{"formula": "α-elemental iron", "case": "substitutional Cd (Cd_Fe)", "xc": "RPBE", "remark": "this method missed its lab check", "principal value of the isotropic elastic dipole tensor, P (positive = expansive) [eV]": 12.8}
{"formula": "zinc-blende SiGe", "sg": "F-43m, No. 216", "case": "Fe at the Si position (Fe_Si), an ordered alloy, in its lowest form at each charge", "xc": "HSE06 hybrid DFT", "remark": "not checked against measurements", "diagonal component of the isotropic elastic dipole tensor, P11 = P22 = P33 (charge state -1, EF at VBM, positive for lattice expansion) [eV]": 2.1}
{"formula": "cubic BAs", "sg": "F-43m", "case": "Sn on B's site, in its lowest form at each charge", "xc": "HSE06 hybrid DFT", "remark": "not checked against measurements", "diagonal component of the isotropic elastic dipole tensor, P11 = P22 = P33 (charge state +1, EF at VBM, positive for lattice expansion) [eV]": 22.1}
{"formula": "B1 tantalum(IV) carbide", "case": "He at an interstitial site (He_i), in the lowest form on its migration path", "xc": "DFT (PBEsol)", "remark": "not checked against measurements", "principal value of the isotropic elastic dipole tensor, P (positive = expansive) [eV]": 11.5}